InGa3Sb4 (P-43m) was studied in GW (G0W0 from HSE06), where its calculated VBM–CBM gap equals 0.61 eV. In experiments on Ga0.75In0.25Sb (alloy, F-43m), the band gap is 0.5 eV (polycrystal, 300 K, electrical and optical).
Within HSE06 hybrid DFT, Sr$_{3}$OsN$_{3}$ (P6$_{3}$/m) is found to have a calculated VBM–CBM gap of 0.21 eV.
Rb$_{3}$AlH$_{6}$ (Fm-3m) was studied in HSE06 hybrid DFT, where its calculated VBM–CBM gap equals 3.77 eV.
ScCrO$_{2}$Br$_{2}$ (Pmm2) was studied in HSE06 hybrid DFT, where its calculated VBM–CBM gap equals 2.95 eV.
CaMg(HAsO$_{4}$)$_{2}$·2H$_{2}$O (P-1) was studied in r2SCAN+rVV10, where its calculated VBM–CBM gap equals 4.85 eV.
KNpTe2 (R-3m) was studied in HSE06 hybrid DFT, where its calculated VBM–CBM gap equals 1.18 eV.
Within r2SCAN meta-GGA, Ca$_{3}$Ga$_{11}$ (Immm) is found to have a calculated VBM–CBM gap of 0.00 eV.
Within HSE06 hybrid DFT, KSrVO$_{4}$ (P2$_{1}$2$_{1}$2$_{1}$) is found to have a calculated VBM–CBM gap of 5.50 eV.
Within r2SCAN+rVV10, C10H10Br4 (P21/c) is found to have a calculated VBM–CBM gap of 3.08 eV.
K$_{2}$SrUTe$_{4}$ (P2/m) was studied in HSE06 hybrid DFT, where its calculated VBM–CBM gap equals 1.54 eV.
Within r2SCAN meta-GGA, SrZn$_{2}$AlSi (Imm2) is found to have a calculated VBM–CBM gap of 0.00 eV.
C$_{18}$H$_{20}$CuN$_{6}$O$_{10}$ (P-1) was studied in HSE06 hybrid DFT, where its calculated VBM–CBM gap equals 3.59 eV.